Simulation summary

| Crystal | Symmetry | System | Method | Remark | Result |
|---|---|---|---|---|---|
| NiAs-type CuSn | - | (112̄0) surface orientation, [0001] transport direction, no grain boundaries, purely diffuse surface scattering | r²SCAN + a Boltzmann size-effect model | not checked against measurements; its bulk resistivity comes from a calculation that missed its lab check | square-wire resistivity at 295 K (5 nm wide) 27.6 μΩ cm; square-wire resistivity at 295 K (10 nm wide) 17.8 μΩ cm; square-wire resistivity at 295 K (20 nm wide) 12.4 μΩ cm |
| Pd2Be | I4/mmm | (100) top surface, current in that plane and perpendicular to [010], single crystal with fully diffuse surfaces | r²SCAN + a Boltzmann size-effect model | not checked against measurements; its bulk resistivity comes from a calculation that missed its lab check | square-wire resistivity at 295 K (5 nm wide) 28.5 μΩ cm; square-wire resistivity at 295 K (10 nm wide) 16.4 μΩ cm; square-wire resistivity at 295 K (20 nm wide) 10.4 μΩ cm |
| D019 MoIr₃ | - | single-crystalline, specularity parameter p = 0, average over crystal orientations | RPBE + a Boltzmann size-effect model | not checked against measurements; its bulk resistivity comes from a calculation that missed its lab check | square-wire resistivity at 295 K (5 nm wide) 35.1 μΩ cm; square-wire resistivity at 295 K (10 nm wide) 25.2 μΩ cm; square-wire resistivity at 295 K (20 nm wide) 20.3 μΩ cm; square-wire resistivity at 295 K (50 nm wide) 17.4 μΩ cm |
| hcp Re | - | monocrystalline with (112̄0) top facet, current flow in the plane of that facet and normal to [0001], zero surface specularity | PBEsol + a Boltzmann size-effect model | not checked against measurements; the lattice has imaginary phonons at 295 K in one or more functionals | square-wire resistivity at 295 K (5 nm wide) 29.1 μΩ cm; square-wire resistivity at 295 K (10 nm wide) 21.4 μΩ cm; square-wire resistivity at 295 K (20 nm wide) 17.6 μΩ cm |
| Ru₂Al₃ | I4/mmm | single-crystalline, specularity parameter p = 0, average over crystal orientations | PBEsol + a Boltzmann size-effect model | not checked against measurements; its bulk resistivity comes from a calculation that missed its lab check | square-wire resistivity at 295 K (5 nm wide) 52.7 μΩ cm; square-wire resistivity at 295 K (10 nm wide) 32.5 μΩ cm; square-wire resistivity at 295 K (20 nm wide) 22.1 μΩ cm; square-wire resistivity at 295 K (50 nm wide) 15.8 μΩ cm |
| Pd₂B | Pnnm | monocrystalline with (101) top facet, current flow in the plane of that facet and normal to [010], zero surface specularity | r²SCAN + a Boltzmann size-effect model | not checked against measurements; its bulk resistivity comes from a calculation that missed its lab check | square-wire resistivity at 295 K (5 nm wide) 56.5 μΩ cm; square-wire resistivity at 295 K (10 nm wide) 34.5 μΩ cm; square-wire resistivity at 295 K (20 nm wide) 23.6 μΩ cm |
| B20 PtAl | - | monocrystalline with (111) top facet, current flow in the plane of that facet and normal to [101̄], zero surface specularity | r²SCAN + a Boltzmann size-effect model | not checked against measurements; its bulk resistivity comes from a calculation that missed its lab check; leaves out conduction by topological surface states | square-wire resistivity at 295 K (5 nm wide) 92.8 μΩ cm; square-wire resistivity at 295 K (10 nm wide) 58.2 μΩ cm; square-wire resistivity at 295 K (20 nm wide) 40.3 μΩ cm |
| Nb₂AlC MAX phase | - | (0001) surface orientation, [112̄0] transport direction, no grain boundaries, purely diffuse surface scattering | r²SCAN + a Boltzmann size-effect model | not checked against measurements; its bulk resistivity comes from a calculation that missed its lab check | square-wire resistivity at 295 K (5 nm wide) 25.5 μΩ cm; square-wire resistivity at 295 K (10 nm wide) 18.7 μΩ cm; square-wire resistivity at 295 K (20 nm wide) 15.2 μΩ cm |
| L12 TaRh₃ | - | monocrystalline with (001) top facet, current flow in the plane of that facet and normal to [100], zero surface specularity | r²SCAN + a Boltzmann size-effect model | not checked against measurements; its bulk resistivity comes from a calculation that missed its lab check | square-wire resistivity at 295 K (5 nm wide) 27.4 μΩ cm; square-wire resistivity at 295 K (10 nm wide) 17.9 μΩ cm; square-wire resistivity at 295 K (20 nm wide) 13.0 μΩ cm |
| D022 Al3Ta | I4/mmm | averaged over orientations, single crystal with fully diffuse surfaces, D022 structure | r²SCAN + spin-orbit coupling + a Boltzmann size-effect model | not checked against measurements; its bulk resistivity comes from a calculation that missed its lab check | square-wire resistivity at 295 K (5 nm wide) 197 μΩ cm; square-wire resistivity at 295 K (10 nm wide) 119 μΩ cm; square-wire resistivity at 295 K (20 nm wide) 78.0 μΩ cm; square-wire resistivity at 295 K (50 nm wide) 51.5 μΩ cm |
| LuRh3B2 | P6/mmm | (11-20) top surface, current in that plane and perpendicular to [0001], single crystal with fully diffuse surfaces | r²SCAN + a Boltzmann size-effect model | not checked against measurements; its bulk resistivity comes from a calculation that missed its lab check | square-wire resistivity at 295 K (5 nm wide) 173 μΩ cm; square-wire resistivity at 295 K (10 nm wide) 131 μΩ cm; square-wire resistivity at 295 K (20 nm wide) 109 μΩ cm |
| A15 Mo3Sn | Pm-3n | (110) top surface, current along [001], single crystal with fully diffuse surfaces | r²SCAN + a Boltzmann size-effect model | not checked against measurements; its bulk resistivity comes from a calculation that missed its lab check | square-wire resistivity at 295 K (5 nm wide) 37.3 μΩ cm; square-wire resistivity at 295 K (10 nm wide) 27.0 μΩ cm; square-wire resistivity at 295 K (20 nm wide) 22.1 μΩ cm |
| CaCu₂Si₂ | I4/mmm | (110) surface orientation, [11̄1] transport direction, no grain boundaries, purely diffuse surface scattering | r²SCAN + a Boltzmann size-effect model | not checked against measurements; its bulk resistivity comes from a calculation that missed its lab check | square-wire resistivity at 295 K (5 nm wide) 27.2 μΩ cm; square-wire resistivity at 295 K (10 nm wide) 17.4 μΩ cm; square-wire resistivity at 295 K (20 nm wide) 12.3 μΩ cm |
| NiAs-type NiBi | - | (101̄1) surface orientation, [1̄21̄0] transport direction, no grain boundaries, purely diffuse surface scattering | r²SCAN + a Boltzmann size-effect model | not checked against measurements; its bulk resistivity comes from a calculation that missed its lab check | square-wire resistivity at 295 K (5 nm wide) 27.9 μΩ cm; square-wire resistivity at 295 K (10 nm wide) 18.5 μΩ cm; square-wire resistivity at 295 K (20 nm wide) 13.8 μΩ cm |
| L12 Pt3Ag | Pm-3m | (111) top surface, current in that plane and perpendicular to [10-1], single crystal with fully diffuse surfaces | r²SCAN + a Boltzmann size-effect model | not checked against measurements; its bulk resistivity comes from a calculation that missed its lab check | square-wire resistivity at 295 K (5 nm wide) 24.8 μΩ cm; square-wire resistivity at 295 K (10 nm wide) 17.1 μΩ cm; square-wire resistivity at 295 K (20 nm wide) 13.0 μΩ cm |
| LiPdIn₂ | Fm3̄m | single-crystalline, specularity parameter p = 0, average over crystal orientations | r²SCAN + a Boltzmann size-effect model | not checked against measurements; its bulk resistivity comes from a calculation that missed its lab check | square-wire resistivity at 295 K (5 nm wide) 34.0 μΩ cm; square-wire resistivity at 295 K (10 nm wide) 21.7 μΩ cm; square-wire resistivity at 295 K (20 nm wide) 15.5 μΩ cm; square-wire resistivity at 295 K (50 nm wide) 11.8 μΩ cm |